1. RhRu [P4/mmm, no. 123]: mBEEF (remark: doubtful) alloy formation energy referenced to the Fm-3m phases of rhodium and ruthenium 0.668 meV/atom